[PBEsol] tetragonal CuMnYP2 in I-4m2 (remark: not the ground state): net magnetization = 0.3 μB/atom
[r2SCAN] plutonium triiodide, nanosheet: net magnetization = 1.2 μB/atom
[LDA] monoclinic Cu5V4O12 in C2/c: net magnetization = 0.0 μB/atom
[HSEsol] tetragonal Al2MnTa in P4/mmm (remark: doubtful: it relaxed to a cell whose proportions differ from the given one's by over 8%): net magnetization = 0.8 μB/atom
[TPSS] tetragonal PdCrMo2N in P4/mmm: net magnetization = 0.2 μB/atom
[TM] trigonal OsWKO6 in P312: net magnetization = 0.3 μB/atom
[PBEsol] tetragonal CuNiCr2 in P4/mmm, on the lattice of Cr2PtCu: net magnetization = 0.0 μB/atom
[rev-vdW-DF2] monoclinic Mn2TiTe6 in C2/m, +3% shear strain between [010] and [001]: net magnetization = 0.5 μB/atom
[PBEsol] tetragonal Np2Se5 in P42/nmc (remark: doubtful: the k-mesh, or the interpolation on it, may be too coarse): net magnetization = 0.9 μB/atom
[r2SCAN] tetragonal GaNi7 in I4/mmm: net magnetization = 0.5 μB/atom
[MS2] tetragonal Zr2TiLiO6 in I4/m, on the lattice of LiTiPb2O6: net magnetization = 0.1 μB/atom
[HSE06+D3(BJ)] VPt2S2Se4 in P3m1, spins alternating (0001) planes: net magnetization = 0.0 μB/atom